First-principles data

formula	symmetry	system	functional	remark	calculated band-gap energy [eV]
CdGa₄Sb₄Se	Imm2	-	HSE	-	0.56
FeGa₃	P4₂/mnm	-	r²SCAN	-	0.61
Dy₆Ni₂Ge	Immm	spin-restricted	r²SCAN	4f levels left out	0.00
Cu2ZnSiTe2S2	C2	-	r²SCAN+rVV10	-	1.14